KCr2F6 (Cm); PBE+U; largest atomic moment 3.11 μB; magnetisation 0.61 T; lead of parallel spins over the best other order 6 meV per magnetic atom